First-principles data

hydroxylated monoclinic HfO2(-111) with terminal and bridging OH densities of 2.3 and 2.3 nm⁻² respectively, band of the Ta-Cl stretch of Cl bonded to Hf and Ta (mixed with the Ta-Cl stretch of Cl bonded to Ta; one mode per cell) at the reacting site after the step O-H* + TaCl5 → O-TaCl4* + HCl, cell area 1.3 nm² by r²SCAN+rVV10 (remark: not checked against measurements; the product may have lower forms; less sure, as it couples to atoms that were held) → absolute IR intensity A per cell (E-field perpendicular to the surface) 3.1 km/mol
amorphous indium gallium zinc oxide with an atomic ratio of In:Ga:Zn = 5:1:6, O atom (bonded to 3 In and 1 Zn; 3.39 Å from the defect) at an O vacancy holding one H (charge -1; as H on metal; the missing O was bonded to 1 In, 1 Ga and 2 Zn; nearest metals Ga at 1.5 Å, Zn at 1.9 Å, In at 2.0 Å, Zn at 2.7 Å and Zn at 2.8 Å) by LAK on r²SCAN geometries (remark: such values missed their lab check; a learned potential made the glass; it may ionize in a larger cell; metals trap two of the electrons, and in HSE06 such forms are almost never as stable as charge +1) → C_Q (e²qQ/h) of ¹⁷O 2.51 MHz